{"formula": "Ti at the [1-10]-tilt Σ11 (113) symmetric grain boundary in fcc Cu", "case": "1.18 solute atoms per nm²", "xc": "DFT-PBEsol", "remark": "the same calculation in r2SCAN missed its lab check", "segregation energy at the most stable site, relative to the most stable site in bulk Cu (negative = bound) [eV]": -0.18}